Task: estimate the DD-r2SCANH result for Cs2ZnGeTe4 in I-42m.
Answer: calculated E_g (direct) 2.365 eV

Q: What does HSE give for LaBiO2Te in I4mm (on the lattice of LaYO2Te)?
A: The calculated E_g (direct) is 2.016 eV.

Task: estimate the GW (G₀W₀@HSE06) result for CsGaS2-mC16 in C2/c.
Answer: calculated E_g (direct) 5.288 eV

Task: estimate the DD-PBE0 result for Rb4AuBr3 (rubidium gold bromide) in Cmmm (on the lattice of Cs4AuBr3).
Answer: calculated E_g (direct) 5.217 eV

Task: estimate the vdW-DF result for HgPtCl6 (mercury platinum chloride) in C2/m (+3% uniaxial strain along [001]).
Answer: calculated E_g (direct) 1.039 eV

Q: What does PBE0 give for AgTlTe (silver thallium telluride) in Pnma (+1.6% biaxial strain in the (001) plane, other dimensions held)?
A: The calculated E_g (direct) is 1.782 eV.

Task: estimate the HSE result for Li4ZnAs2 (lithium zinc arsenide) in R-3m.
Answer: calculated E_g (direct) 2.184 eV

Task: estimate the HSE result for NaAgF2 (sodium silver fluoride) in P2_1/m.
Answer: calculated E_g (direct) 3.196 eV

Q: What does GGA-PBEsol give for LaAuSO2 in P21 (-2.4% biaxial strain in the (001) plane)?
A: The calculated E_g (direct) is 1.448 eV.

Q: What does r2SCAN+rVV10 give for Sn2SiSe6 in R-3?
A: The calculated E_g (direct) is 0.951 eV.

Task: estimate the HISS+SOC result for K2PbSTe in P2_1/m.
Answer: calculated E_g (direct) 1.771 eV

Task: estimate the HSE result for Ga3Al2P4Sb in R3m.
Answer: calculated E_g (direct) 0.733 eV and reciprocal of the direction-averaged inverse hole effective mass 0.221 m_0

Task: estimate the r2SCANh result for In2Al4P3As3 in P3m1 (on the lattice of Ga2Al4P3As3).
Answer: calculated E_g (direct) 2.715 eV

Q: What does GLLB-SC give for GaAl2As3 (gallium aluminum arsenide) in I-4m2 (+2% uniaxial strain along [001], other dimensions held)?
A: The calculated E_g (direct) is 2.070 eV.

Q: What does HSE give for Ca2SnS3 (calcium tin sulfide) in P-3m1?
A: The calculated E_g (direct) is 2.279 eV.

Q: What does LDA give for Sr2SeTe in R-3m?
A: The calculated E_g (direct) is 2.187 eV.

Q: What does r²SCAN give for Mg3BN3 in P4/mmm (+2% biaxial strain in the (001) plane)?
A: The calculated E_g (direct) is 0.666 eV.

Q: What does HSE give for Cu2HgGeTe2SSe in Cm (-1.2% uniaxial strain along [001]) (remark: doubtful)?
A: The calculated E_g (direct) is 0.514 eV.

Q: What does HSE give for Li3VTe4 (lithium vanadium telluride) in P-43m?
A: The calculated E_g (direct) is 2.064 eV.

Task: estimate the HISS result for AgAuS2 (silver gold sulfide) in C2/m.
Answer: calculated E_g (direct) 2.574 eV

Task: estimate the HSEsol result for InGa4As5 (indium gallium arsenide) in I-4m2.
Answer: calculated E_g (direct) 0.964 eV
Measurements on Ga0.8In0.2As (alloy, F-43m) find a band gap of 1.13 eV (film, 300 K, direct; epitaxial single crystal on (100) GaAs, n = 1e17-1e18 cm-3, electroreflectance).

Q: What does GW (G₀W₀@PBE) give for ilmenite cadmium metastannate (-1.5% uniaxial strain along [11-20])?
A: The calculated E_g (direct) is 2.416 eV.
Experiment gives unstrained CdSnO3 (ilmenite, R-3) a band gap of 3.07 eV.

Task: estimate the HSE result for bismuth selenide (Bi2Se3) in P2_1/m (-4.5% biaxial strain in the (100) plane).
Answer: calculated E_g (direct) 1.653 eV, elastic strain energy 23.16 meV per atom and avg. in-plane stress (+ = tension) -2.380 GPa
As measured, unstrained Bi2Se3 (tetradymite type, R-3m) has a band gap of 0.28 eV.

Task: estimate the HSE result for In3AlP3As in Amm2 (on the lattice of Ga3AlP3As).
Answer: calculated E_g (direct) 2.057 eV